Calculated properties

reaction Rh(acac)(CO)* → Rh(acac)* + CO* on Rh(111), acac: acetylacetonate | rev-vdW-DF2 | Rh-C distance in the transition state (breaking bond) 2.60 Å | magnitude of the transition state's imaginary frequency (rigid slab) 70 cm-1 | net Bader charge on the adsorbate in the transition state -0.19 e | zero-point correction to the forward barrier -0.02 eV